Computed values

crystal	space group	case	theory	remark	result
monoclinic HfO2	P21/c	C on O's site next to S on O's site, charge +1, spin 1/2, on the O site with 3 Hf at a mean 2.08 Å and the O site with 3 Hf at a mean 2.08 Å, about C1 symmetry, nucleus: Hf with 6 O at 2.04 to 2.23 Å and 1 C at 2.37 Å, 2.37 Å from the atom with the most spin	HSE	-	spin density integrated over the atom's Voronoi cell 0.043 electrons; s-projected spin magnetization within the atom's PAW sphere 0.002 electrons; integrated p spin density inside the atomic PAW sphere 0.004 electrons; integrated d spin density inside the atomic PAW sphere 0.030 electrons
HfZrO4 (HZO)	Pc, no. 7	point defect Sr_Hf, polar orthorhombic phase, Hf and Zr in alternate (001) planes, charge -1, spin 1/2, about C1 symmetry, nucleus: Hf with 7 O at 2.04 to 2.25 Å, 3.15 Å from the atom with the most spin	r²SCAN on HSE06 geometries	this charge is never the stable one	spin density integrated over the atom's Voronoi cell -0.004 electrons
Si (silicon)	-	(Sn_Si + Pt_Si) complex, charge -1, spin 1/2, about C1 symmetry, nucleus: Sn with 3 Si at 2.55 to 2.56 Å and 1 Pt at 2.56 Å, part of the defect, 2.56 Å from the atom with the most spin	r²SCAN on HSE06 geometries	sensitive to the k-mesh	spin density integrated over the atom's Voronoi cell 0.006 electrons
4H-silicon carbide	-	(Sc_Si + C_Si) complex, 4H polytype, charge 0, spin 1/2, on the hexagonal site of Si and the quasi-cubic site of Si, about Cs symmetry, nucleus: C with 1 C at 1.41 Å, 2 Si at 1.91 Å and 1 Sc at 2.23 Å, 3.31 Å from the atom with the most spin	r²SCAN on HSE06 geometries	-	spin density integrated over the atom's Voronoi cell 0.059 electrons